First-principles data

one-shot HSE06 on r2SCAN+rVV10 orbitals and geometries gives a freestanding (100)-oriented Hf0.5Zr0.5O2 thin film 6 cation layers thick, cut from the ferroelectric orthorhombic Pca2_1 phase (polar axis c, Hf and Zr in alternate planes, with 1 × (O replaced by 2 Cl) on each face per 26 Å² cell) (remark: not checked against measurements; the k-mesh can miss a band edge) a P+ surface electron affinity of 3.73 eV.

r2SCAN+rVV10 predicts that a substrate-free ZrO2 film 8 cation layers thick, cut parallel to the (101) plane of the monoclinic P21/c crystal (with 3 H2O taken up on each face per 42 Å² cell) (remark: not checked against measurements; sensitive to the arrangement of H; the k-mesh can miss a band edge) has a bulk-referenced electron affinity (average of the two surfaces) of 2.04 eV.